Mg0.5Cu0.5WO4 (P2/c), random alloy
functional: DFT (r2SCAN)
V/N: 10.9 Å³/atom

orthorhombic ZnCaBa (#63)
functional: r2SCAN+rVV10
V/N: 38.1 Å³/atom

V1.75Fe0.25O3 (C2/c), random alloy
functional: r2SCAN+U
V/N: 10.2 Å³/atom

As0.5Ga1.5O3 (#12), random mixed crystal
functional: DFT (r2SCAN)
remark: The cell didn't keep the structure that is given, since its atoms moved up to 1.1 Å from their sites, so its values are those of a distorted form
V/N: 11.4 Å³/atom